{"formula": "C12H24Cl2N4NiO18Sr2", "sg": "P-1", "xc": "r2SCAN+U+rVV10", "electrons per atom (filled shells, N 2p)": 3.3, "band centre from the valence band top (filled shells, N 2p) [eV]": -4.42, "electrons per atom (filled shells, H 1s)": 0.4, "band centre from the valence band top (filled shells, H 1s) [eV]": -6.74, "electrons per atom (filled shells, Cl 3p)": 5.7, "band centre from the valence band top (filled shells, Cl 3p) [eV]": -1.25}
{"formula": "Sc2NiIr", "sg": "Fm-3m, cubic", "xc": "DFT (r2SCAN)", "reflectance (450 nm) [%]": 32, "reflectance (550 nm) [%]": 34, "reflectance (633 nm) [%]": 51, "reflectance (650 nm) [%]": 53}
{"formula": "PmCl2F", "sg": "R3m", "xc": "r2SCAN+rVV10", "formation energy [eV per atom]": -3.32}
{"formula": "Ca2LaBiN", "sg": "P4/mmm, tetragonal", "xc": "r2SCAN+rVV10", "bulk modulus [GPa]": 66}
{"formula": "Fe3Sb(PO4)4", "sg": "Pm", "xc": "r2SCAN+U", "elastic constant (C11) [GPa]": 103, "elastic constant (C12) [GPa]": 15.2, "elastic constant (C13) [GPa]": 28.6, "elastic constant (C22) [GPa]": 99.2, "elastic constant (C23) [GPa]": 8.1, "elastic constant (C33) [GPa]": 114}
{"formula": "Pt7GaGe2Bi2", "sg": "I4/mmm", "xc": "DFT (r2SCAN)", "field gradient Vzz (Ge) [×10²¹ V/m²]": -9.14, "field gradient's asymmetry (Ge)": 0.00, "quadrupole coupling size (Ge) [MHz]": 43.3, "highest NQR line (Ge) [MHz]": 7.22, "field gradient Vzz (Bi) [×10²¹ V/m²]": -6.24, "field gradient's asymmetry (Bi)": 0.00}
{"formula": "GdB4", "sg": "P4/mbm, tetragonal", "xc": "DFT (r2SCAN)", "magnetic moment [μB per atom]": 0.00}
{"formula": "Zr2RhPt", "sg": "Amm2, orthorhombic", "xc": "DFT (r2SCAN)", "electrons per atom (filled shells, Zr 4d)": 2.9, "band centre from the Fermi level (filled shells, Zr 4d) [eV]": -2.57, "electrons per atom (filled shells, Rh 4d)": 8.3, "band centre from the Fermi level (filled shells, Rh 4d) [eV]": -2.80, "electrons per atom (filled shells, Pt 5d)": 8.9, "band centre from the Fermi level (filled shells, Pt 5d) [eV]": -4.08}
{"formula": "TiRuPt", "sg": "Amm2, orthorhombic", "xc": "DFT (r2SCAN)", "interband ε2 (3 eV)": 29, "interband ε2 (5 eV)": 9.1}
{"formula": "KGaTe3", "sg": "P1", "xc": "hybrid DFT (HSE06)", "calculated least direct gap [eV]": 2.13, "calculated band gap with spin-orbit coupling [eV]": 1.90, "calculated least direct gap with spin-orbit coupling [eV]": 2.08}
{"formula": "Y6Mg23Rh", "sg": "Fm-3m, cubic", "xc": "DFT (r2SCAN)", "states at the Fermi level per eV per atom of its element (Y 4d)": 1.64, "states at the Fermi level per eV per atom of its element (Rh 4d)": 0.25}
{"formula": "KBiPo2", "sg": "R-3m", "xc": "r2SCAN+rVV10", "hole mass (in the ab plane) [m_e]": 0.90, "hole mass (along c) [m_e]": 8.8}
{"formula": "LaAu2Al3", "sg": "P6/mmm, hexagonal", "xc": "DFT (r2SCAN)", "permittivity at 633 nm (ε1)": -1.9, "permittivity at 633 nm (ε2)": 20}
{"formula": "Ca6PdIn3", "sg": "P21/m, monoclinic", "xc": "DFT (r2SCAN)", "field gradient Vzz (Pd) [×10²¹ V/m²]": 2.96, "field gradient's asymmetry (Pd)": 0.98, "quadrupole coupling size (Pd) [MHz]": 47.2, "highest NQR line (Pd) [MHz]": 12.5}
{"formula": "Sr2LaY", "sg": "P4mm, tetragonal", "xc": "DFT (r2SCAN)", "site moments (La) [μB]": 0.06, "site moments (Y) [μB]": 0.43}
{"formula": "YbNi4Au", "sg": "F-43m, cubic", "xc": "DFT (r2SCAN)", "formation energy [eV per atom]": -0.25}